DFT results

compound, space group, case, functional, remark, result
monoclinic BeHg5Te6, "Cm, #8", "substitutional Ga on the Hg site (Ga_Hg) (site 1 of 3), 1 in 15", r²SCAN, -, lattice constant a 7.837 Å; lattice constant b 13.58 Å; lattice constant c 7.865 Å; mean distance from the doped site to its 4 nearest neighbours 2.697 Å; change in volume per atom -0.254 %
HfTi4Te10, P-3m1, "neutral Ti-on-Te antisite (site 4 of 5), 45-atom cell, from the pure elements", rVV10, -, defect formation energy 3.28 eV
monoclinic YSeO3F, "P21/c, #14", "substitutional S on the Se site (S_Se), 1 in 4", HSE06, -, substitution energy -1.08 eV
SrPd2Ge2, I4/mmm, "(100) surface, 8.7 Å film", optB88-vdW, -, work function 3.98 eV
orthorhombic Pd2PtSn2, "Cmc21, #36", "(100) surface plane, 4.3 Å film", HSE06, -, work function 4.59 eV
α-Cu3V2O8, -, "substitutional Al on the Cu site (Al_Cu) (4-fold site), 1 in 6", vdW-DF-C09, -, net spin moment of the cell 2 μB; largest spin moment on one atom 0.438 μB
MgCd3Zn2S6, -, "slab model of the (10-10) surface, about 12 Å thick ({11-20} on the underlying hexagonal axes)", r²SCAN, -, electron affinity 3.79 eV
orthorhombic C3N, "Cmmm, #65", "substitutional S on the N site (S_N), 6.25% S", HSE06+D3(BJ), "doubtful: the moment doesn't fit the electron count, so bands are partly filled on this k-mesh", calculated gap between filled and empty levels 0.000 eV; net spin moment of the cell 0.796 μB; largest spin moment on one atom 0.436 μB
trigonal HfTiSi, "P31m, #157", -, r²SCAN, -, density of states within about 0.4 eV of the Fermi level 0.570 states/eV per atom
hexagonal HfN, "P63/mmc, #194", -, r²SCAN-L, -, density of states within about 0.4 eV of the Fermi level 0.246 states/eV per atom
BaFeP, P4/nmm, -, HSE06, doubtful: it includes the strain energy of another functional's geometry, energy of formation -0.35 eV/atom
tetragonal Hf3Au5, "P4/mmm, #123", -, r²SCAN, -, volume 18.6 Å³/atom
Sc2ZrZn, -, "slab model of the (110) surface, about 9 Å thick (on the ordered crystal's own axes)", r²SCAN, -, calculated band gap 0.00 eV
chalcopyrite ZnSnAs2, -, "substitutional Hf on the Zn site (Hf_Zn), 1 in 8", r²SCAN, -, lattice constant a 5.921 Å; lattice constant c 11.84 Å; mean distance from the doped site to its 4 nearest neighbours 2.573 Å; change in volume per atom 2.551 %
tetragonal BaGaAl, "P4/nmm, #129", "(100) surface plane, 4.4 Å film", N12-SX, -, electron affinity 2.19 eV
rhombohedral Bi2Se3, R-3m, "Ti substituting for Bi, 1 in 14", r²SCAN, -, net spin moment of the cell 0.991 μB; largest spin moment on one atom 0.873 μB
tetragonal MnSi2, "I4/mmm, #139", "(001) surface plane, 14.6 Å film", BLYP+SOC, -, calculated band gap 0.00 eV
SrCuSF, P4/nmm, "(100) surface, 5.8 Å film", PBEsol, -, ionization energy 3.44 eV
triclinic CaPdZn11, "P-1, #2", -, OFR2, -, density of states within about 0.4 eV of the Fermi level 0.326 states/eV per atom
monoclinic Ag4Zn2Ga5, "C2/m, #12", "(110) surface plane, 8.7 Å film", r²SCAN+SOC, -, work function 4.23 eV
monoclinic Hf2TaS4Se2, "C2/m, #12", "ultrathin sheet, 1 layer", HSE06+D3(BJ), -, density of states within about 0.2 eV of the Fermi level 0.259 states/eV per atom
D019 MoCo3, -, "substitutional As on the Mo site (As_Mo), 1 in 6", r²SCAN, -, substitution energy 0.53 eV
ScAl2Si2, P-3m1, -, LDA, -, density of states within about 0.2 eV of the Fermi level 0.379 states/eV per atom
Ti2ZnAl3, -, "slab model of the (100) surface, about 8 Å thick (on the ordered crystal's own axes), with Sn for the outermost Al", HSE06, -, calculated band gap 0.00 eV